Calculated properties

NbNi8, (100) film, about 11 Å thick ({110} on the underlying cubic axes), with Co for the outermost Ni
functional: GGA-PBEsol
density of electronic states g(E) within roughly 0.2 eV on either side of the Fermi level: 1.193 states/eV per atom
electron spin polarization in an energy window around EF: -56.63 %
maximum site-projected spin moment: 1.865 Bohr magnetons

nickel antimonide (Ni3Sb) (space group Pm-3n)
functional: r²SCAN-L
density of electronic states g(E) within roughly 0.4 eV on either side of the Fermi level: 1.165 states/eV per atom

HfSHBr (space group R3m), nanosheet, 2-layer slab
functional: HSE06+D3
theoretical band gap Eg: 1.7 eV

Al4GaP4As (space group Cm), (010) surface plane, 7.8 Å thin film
functional: GGA-PBEsol
γ_surf: 0.9 J/m²

lithium niobite (NbLiO2), point defect Ni_{Nb}, site fraction 1/8
functional: r²SCAN
M_tot per cell: 3 Bohr magnetons
maximum site-projected spin moment: 1.208 Bohr magnetons

scandium silicide (Sc3Si2) (space group P4/mbm)
functional: BEEF-vdW
density of electronic states g(E) within roughly 0.4 eV on either side of the Fermi level: 0.920 states/eV per atom

Ni6In2Sn3Sb (space group Pmm2)
functional: PET-OMat-S (machine-learned potential)
formation energy from the elements: -0.2 eV/atom

CdI2-type TiTe2, point defect Ir_{Ti}, site fraction 1/9
functional: vdW-DF3-opt2
remark: doubtful: it includes the strain energy of another functional's geometry
ΔE_sub: 2.0 eV

brownmillerite Al2Ca2O5, point defect Ge_{Al} (4-fold site), site fraction 1/8
functional: r²SCAN+D3(BJ)-ATM
M_tot per cell: 1 Bohr magnetons
maximum site-projected spin moment: 0.174 Bohr magnetons

Hf4PtS10 (space group C2/m), sheet, 2 layers
functional: SCAN+rVV10
theoretical band gap Eg: 1.5 eV

ReAuGa2 (space group Pmma)
functional: r²SCAN
density of electronic states g(E) within roughly 0.4 eV on either side of the Fermi level: 0.408 states/eV per atom

Hf3Zr3RhSb2 (space group P31m), Ta substituting for Hf, 1 in 9
functional: SCAN+rVV10
remark: doubtful: it includes the strain energy of another functional's geometry
ΔE_sub: 0.7 eV

MgCdSSe (space group Cm), (010) surface, 10.4 Å film
functional: HISS
theoretical band gap Eg: 3.5 eV

double perovskite La2MgGeO6, point defect Ca_{La}, site fraction 1/8
functional: r²SCAN+D3(BJ)-ATM
ΔE_sub: 4.0 eV

yttrium bismuth telluride (Y4BiTe3) (space group I4/mmm), (100) surface plane, 15.3 Å thin film
functional: DFT-LDA
work function: 3.6 eV

TiTaNb2Co8 intermetallic (space group P-4m2), point defect Ta_{Nb}^0, vs. pure elements, 24 atoms/cell
functional: r²SCAN+rVV10
remark: doubtful: it includes the strain energy of another functional's geometry
E_form: -0.1 eV